Calculated properties

formula  symmetry  system  theory  electron Schottky barrier in contact with GaN(10−10) from r2SCAN+rVV10 using HSE06 band edges [eV]  Φ_Bp at the GaN(10−10) interface (r2SCAN+rVV10, HSE06 band edges) [eV]
Zr2CdIn3  Cmmm  -  r2SCAN+rVV10 with HSE06's edges  1.16  2.09
CrGe2  I4/mmm  partner: GaN(10-10), face: (0 0 1)  r2SCAN+rVV10 with HSE06's edges  1.15  2.10
chromium disilicide  I4/mmm  -  r2SCAN+rVV10 with HSE06's edges  0.98  2.27